Simulation summary

According to r2SCAN, LiBa3Ru2O9 [Cmcm] has a mean Bader effective charge QB of Li of 0.91 e, a mean Bader effective charge QB of Ba of 1.62 e, a mean Bader effective charge QB of Ru of 2.07 e and a mean Bader effective charge QB of O of -1.10 e.
At the r2SCAN level, cubic double perovskite WZnSr2O6 shows a mean Bader effective charge QB of Sr of 1.66 e, a mean Bader effective charge QB of Zn of 1.42 e, a mean Bader effective charge QB of W of 3.12 e and a mean Bader effective charge QB of O of -1.31 e.